DFT results

r²SCAN+rVV10 gives a C atom (bonded to 2 O, and to O of the surface) of intact adsorbed CO2 on amorphous InGaZnO4 surface with OH at an areal density of 6.9 nm⁻² (areal coverage of 0.86 per square nanometer) (remark: one small patch, and a learned potential made the glass; the surface is metastable, as it has a lower form; at best metastable, as a reacted form is lower; a bond of the surface opens) a d_min(C–O) of 1.22 Å, a maximum C–O bond length of 1.30 Å, an adsorbate–surface C–O bond length of 1.38 Å and a perpendicular height above the outermost heavy atom of the adsorbate-free substrate of 0.6 Å.
r²SCAN+rVV10 predicts that a C atom (bonded to 2 O and C, and to O of the surface) of intact adsorbed acetic acid on bare monoclinic HfO2(001) (coverage 0.95 per nm²) (remark: the surface is metastable, as it has a lower form; at best metastable, as a reacted form is lower; a bond of the surface opens) has a d_min(C–O) of 1.35 Å, a maximum C–O bond length of 1.49 Å, a bonded C–C distance of 1.50 Å, an adsorbate–surface C–O bond length of 1.41 Å and a perpendicular height above the outermost heavy atom of the adsorbate-free substrate of 0.9 Å.
r²SCAN+rVV10 predicts that a C atom (in C2F3O2; bonded to 2 O and C) of the adsorbed product of the step OH* + CF3COOH → O2CCF3* + H2O on α-cristobalite SiO2(101) slab with single (Q3) silanols at a coverage of 4.9 nm⁻² (areal coverage of 0.61 per square nanometer) (remark: the product may have lower forms) has a d_min(C–O) of 1.20 Å, a maximum C–O bond length of 1.32 Å, a bonded C–C distance of 1.55 Å and a perpendicular height above the outermost heavy atom of the adsorbate-free substrate of 1.1 Å.
r²SCAN+rVV10 gives a C atom (in C2H3O2; bonded to 2 O and C) of reacted acetic acid (split into C2H3O2 (on Al) and H (on N)) on clean AlN(10-10) (areal coverage of 1.08 per square nanometer) (remark: other products may be lower) a d_min(C–O) of 1.26 Å, a maximum C–O bond length of 1.28 Å, a bonded C–C distance of 1.49 Å and a perpendicular height above the outermost heavy atom of the adsorbate-free substrate of 2.3 Å.